crystal, case, functional, outward z-displacement of H₃O at time 6.37 fs [angstrom], outward z-displacement of H₃O at time 12.84 fs [angstrom], outward z-displacement of H₃O at time 19.56 fs [angstrom], outward z-displacement of H₃O at time 25.76 fs [angstrom], outward z-displacement of H₃O at time 33.71 fs [angstrom], outward z-displacement of H₃O at time 40.41 fs [angstrom]
"α-quartz SiO2(0001) with 9.7 geminal silanols per nm², then modified (added HCl: 4.2 per nm²)", "recoil ejection of H3O from the surface, kick along the outward normal to the group H3O as a whole, which has no covalent bonds to the surface and whose O is outermost, 1.44 nm² cell at 0 K, one trajectory after a recoil of 7.099 eV", r2SCAN molecular dynamics, 0.540, 1.06, 1.58, 2.03, 2.58, 3.02